Calculated properties

The reaction [C5H7O2]* + Mo(NMe2)4 → NMe2* + [C5H7O2]Mo(NMe2)3* (Mo(NMe2)4 = tetrakis(dimethylamido)molybdenum) at a full inhibitor layer of acetylacetone (enol) (bound by Hacac → C5H7O2* + ½ H2; 3.4 per nm²), less one molecule per cell, on bare TiN(100) (1.78 nm² cell) was studied in r2SCAN+rVV10 (remark: an unconfirmed saddle; other bonds change too), where its Bader charge on the reacting Ti atom in the transition state equals 1.93 e, its Bader charge on the reacting O atom in the transition state equals -1.21 e, its Bader charge on the reacting Mo atom in the transition state equals 2.26 e and its Bader charge on the reacting N atom in the transition state equals -1.16 e.
Within r2SCAN+rVV10, the etch step *TiBr + HBr(g) → *TiBr-Br + H (on 1 O) (HBr splitting its H-Br bond; once the site has reacted with 1 HBr) on bare rutile-phase TiO$_2$(110) slab (1.15 nm² cell) (remark: sensitive to the slab's thickness; the saddle covers only a later part of the step) is found to have a Bader charge on the reacting Ti atom in the transition state of 2.32 e, a Bader charge on the reacting O atom in the transition state of -1.24 e, a Bader charge on the reacting Br atom in the transition state of -0.36 e and a Bader charge on the reacting H atom in the transition state of 0.32 e.